Simulation summary

dissociation of adsorbed CH3CH into adsorbed CH2CH and H on Rh(111) by r²SCAN+rVV10//rev-vdW-DF2 (remark: not checked against measurements; the slab's lower magnetic state isn't used) → reaction energy (each species adsorbed separately) -0.17 eV